compound & symmetry & system & functional & workfunction [eV] \\
\hline
W4Ti(010) slab & C2/m & - & r2SCAN & 4.8 \\
Y2Si & I4/mmm & (112) surface & r2SCAN & 3.5 \\
L12 AuCu3(111) slab & Pm-3m & - & r2SCAN & 4.9 \\
Lu5Ge3(10-11) slab & P63/mcm & - & r2SCAN & 3.4 \\
Rh2PrSi2(103) slab & I4/mmm & - & r2SCAN & 3.9 \\
Al2Au2Sr(116) slab & I4/mmm & - & r2SCAN & 3.5 \\
ZrY2N3(10-12) slab & P-3m1 & - & r2SCAN & 1.7 \\
SrMg5Si2 & Immm & (103) surface & r2SCAN & 3.9 \\
Ga8Co2Mn(310) slab & Cmmm & - & r2SCAN & 4.5 \\
TaY4N5(130) slab & I4 & - & r2SCAN & 1.7 \\
FeWB(001) slab & Pnma & - & r2SCAN & 4.3 \\
Hg2Ca3(201) slab & P4/mbm & - & r2SCAN & 3.0 \\